Computed values

Crystal  Symmetry  System  Theory  Remark  Result
MgHgZn₃Se₅  R3m  in the unit cell of MgHgZn₃S₅  GGA-PBEsol  doubtful  average ε∞ 7.579; static refractive index n(0) averaged over directions 2.753
VGaF6  R-3  -  WC  -  magnetization M 0.2 Bohr magnetons per atom